Simulation summary

PtS₂ (P3̄m1), two-dimensional crystal, 1 monolayer
functional: optB88-vdW
remark: doubtful
m_h* (harmonic average over directions): 0.812 m0

InN₄ScZr₂ (R3m), Ga substituting for In, substitution level 1/4
functional: PET-OMAD-S (machine-learned potential)
substitution energy E_sub: -0.46 eV

F₆HfLi₂ (P3̄1m), (101̄0) facet, 4.3 Å slab
functional: DFT-r2SCAN
CBM depth below vacuum: 0.84 eV

Li2AuGa (F-43m), (110) surface, 4.4 Å film
functional: WC
remark: doubtful: it includes the strain energy of another functional's geometry
surface energy per unit area: 0.92 J m-2

ordered Ga₀.₆₂₅Al₀.₃₇₅N (Cm), Cd substituting for Ga (site 3 of 4), substitution level 1/10
functional: DFT-PBEsol
remark: doubtful
total spin moment per cell: 0.433 μ_B
largest single-site spin moment (m_max): 0.089 μ_B

Ni₃Pd (Pmmm), (110) facet, 6.2 Å slab
functional: DFT-PBEsol
density of states within about 0.2 eV of the Fermi energy: 1.836 states/eV per atom
degree of spin polarisation around E_F: -81.56 %
largest single-site spin moment (m_max): 0.803 μ_B

LuO₇ScSi₂ (C2)
functional: SevenNet-l3i5 (machine-learned potential)
heat of formation: -3.22 eV/atom

AlCu, (100)-oriented film, roughly 9 Å in thickness, outermost Al sites occupied by Ni
functional: DFT-r2SCAN
theoretical electronic band gap: 0.00 eV